Simulation summary

amorphous InGaZnO4, Ga atom (bonded to 4 O; 3.30 Å from the defect) at an O vacancy (charge +2; the missing O was bonded to 2 In and 2 Zn; nearest metals Zn at 2.0 Å, In at 2.2 Å, In at 2.5 Å, Zn at 2.6 Å and Ga at 3.1 Å) by LAK on r2SCAN geometries (remark: such values missed their lab check; a learned potential made the glass; includes a lasting rearrangement of the glass) -> quadrupole interaction constant C_Q of the ⁷¹Ga nucleus -14.1 MHz